Computed values

Y3RhIr2Zn2Sn (Amm2) was studied in r²SCAN, where its ρ × λ (worst axis) equals 24.4 ×10⁻¹⁶ Ω m².
Y$_2$FeB$_{10}$ (Pbam) was studied in r²SCAN, where its ρ × λ (worst axis) equals 63.5 ×10⁻¹⁶ Ω m².
FeTaTe$_2$ (P2$_1$/c) was studied in r²SCAN+rVV10, where its ρ × λ (worst axis) equals 227 ×10⁻¹⁶ Ω m² and its spin polarization of the current equals 89 %.
Within r²SCAN, MgIr$_4$B$_3$ (Pmmm) is found to have a ρ × λ (worst axis) of 34.4 ×10⁻¹⁶ Ω m².
Within r²SCAN, CaLa$_3$Si$_8$ (P$\bar{4}$m2) is found to have a ρ × λ (worst axis) of 28.1 ×10⁻¹⁶ Ω m².
CaPtSn$_2$ (P2$_1$/m) was studied in r²SCAN, where its ρ × λ (worst axis) equals 28.2 ×10⁻¹⁶ Ω m².
La$_6$SiSb$_2$Te$_3$ (C2/m) was studied in r²SCAN+rVV10, where its ρ × λ (worst axis) equals 31.6 ×10⁻¹⁶ Ω m².
CuMg$_2$Se$_3$ (P6$_3$/mcm) was studied in r²SCAN, where its ρ × λ (worst axis) equals 388 ×10⁻¹⁶ Ω m².